Simulation summary

Compound	Symmetry	Case	Method	Remark	Result
Al8HfSc3	P3m1, trigonal	C_{i}× center, periodic cell with 36 atoms	GGA-PBEsol	-	density of states N(E) averaged over approximately E_F ± 0.4 eV 0.485 states/eV per atom
B2 W0.5Mo0.5	Pm-3m, cubic	v_{W}× center, periodic cell with 32 atoms	GGA-PBEsol	-	density of states N(E) averaged over approximately E_F ± 0.4 eV 0.551 states/eV per atom
TmH3	P63/mmc	Ti substituting for Tm, 1 in 6	HSE06 hybrid DFT	-	density of states N(E) averaged over approximately E_F ± 0.4 eV 0.095 states/eV per atom; spin polarization near the Fermi level 75.30 %; total spin moment m_s of the cell 10.81 μ_B; highest spin magnetic moment among all atomic sites 1.965 μ_B
InAlTe3	R3m	Co substituting for Al, 1 in 7	DFT-LDA	doubtful: the result may have an error that comes from the set-up or the analysis	density of states N(E) averaged over approximately E_F ± 0.4 eV 0.162 states/eV per atom